| Compound | Space group | Case | Functional | Result |
|---|---|---|---|---|
| Ba2NdFeO6 | Fm-3m, #225 | (3 3 1) facet | r²SCAN+U | surface energy 0.98 J/m² |
| PtS | P42/m, #84 | - | r²SCAN | bulk modulus 159 GPa |
| LiAlSi2N4 | Pc, #7 | - | HSE06 | computed least direct gap 6.30 eV |
| Ru2ZnTe | Fm-3m, #225 | - | r²SCAN | energy of formation 0.07 eV per atom |
| Ti17Ta3PtAu11C16 | Cm, #8 | - | r²SCAN | volume 12.8 Å³ per atom |
| SrYGaGeO6 | Pc, #7 | (1 1 2) facet | r²SCAN+rVV10 | surface energy 1.55 J/m² |
| YNi11Si | C2/m | - | r²SCAN | largest atomic moment 0.65 μB; magnetisation 0.39 T; size of the spin polarisation at Fermi level 62 %; lead of parallel spins over the best other order 20 meV per magnetic atom |
| Ti8O15 | C2/m, #12 | (1 1 0) facet | r²SCAN | work function 4.21 eV |